Calculated properties

Crystal  Space group  System  Theory  Remark  Result  measured
magnesium in Al9Ga27N36  -  -  VASP (PBE+U)  -  trap level above the valence band edge 0.3950 eV; energy barrier for hole capture 4.06e-05 eV; base-10 logarithm of the hole capture coefficient -4.51 cm³/s; peak temperature in the DLTS spectrum 158 K  -
CdPt3  Cmmm, orthorhombic  -  GGA-PBE  -  density 17.66 g/cm3; decomposition energy (negative if stable) -30 meV/atom; cohesive energy 4.53 eV per atom; electronic density of states at the Fermi level N(E_F) 0.87 per eV per atom  -
La2O6S  C2/c, monoclinic  -  an optimally tuned hybrid with spin-orbit coupling  -  calculated bandgap energy 7.64 eV  band gap = 5.3 eV (monoclinic)
Si: the Si(001) surface with 1 Cl and 2 F added, and 1 Si removed, structure 557da7  -  -  r²SCAN  -  energy relative to the initial configuration -0.83 eV  -
CuInSe2 with 10^18 zinc dopant atoms per cubic centimetre, synthesized at 600 °C with the anion share set to 0.9 and the copper share to 0.8  -  -  Ours   (r²SCAN)  in holes, at the solubility limit  log₁₀(doping limit/cm⁻³) 21.07  -
Al2O3: the α-Al2O3(0001) surface with 1 C, 1 F, 1 O and 1 H added, structure e4b721  -  -  Ours   (PBEsol)  -  energy relative to the initial configuration -7.93 eV  -
Pd6YCa  Pmma, orthorhombic  -  r²SCAN  -  atomic volume 17.1 Å³/atom  -
VMgBiO5  P21/c, monoclinic  -  r²SCAN  -  ΔE_f -2.36 eV per atom  -
Ca3AcCu3Si3  P21/m  -  r²SCAN  -  calculated bandgap energy 0.00 eV  -
HfNF  P21/c  (100) surface  r²SCAN  -  ionization potential (IP) 7.89 eV  -
Al3ThLa  Cmcm, orthorhombic  -  r²SCAN  -  ΔE_f -0.46 eV per atom  -
Ni4ZrTh2  Immm, orthorhombic  -  GGA-PBE  -  atomic volume 19.1 Å³/atom  -